First-principles data

r²SCAN gives LaCoN (space group #131) an elastic constant (C11) of 288 GPa, an elastic constant (C12) of 54.0 GPa, an elastic constant (C13) of 72.0 GPa, an elastic constant (C33) of 208 GPa, an elastic constant (C44) of 42.4 GPa and an elastic constant (C66) of 31.0 GPa.
r²SCAN gives VFe4Sn (space group #216) a mean Bader charge (V) of 0.89 e, a mean Bader charge (Fe) of -0.17 e and a mean Bader charge (Sn) of -0.20 e.
r2SCAN+U predicts that BSCCO-2223 (Sr2Ca2Bi2Cu3O10) has a field gradient Vzz (Sr) of -3.82 ×10²¹ V/m², a field gradient's asymmetry (Sr) of 0.02, a quadrupole coupling size (Sr) of 28.2 MHz, a highest NQR line (Sr) of 4.69 MHz, a field gradient Vzz (Ca) of -1.80 ×10²¹ V/m² and a field gradient's asymmetry (Ca) of 0.01.
r²SCAN gives BaIr2Al9 (space group P6/mmm) an energy of formation of -0.62 eV per atom.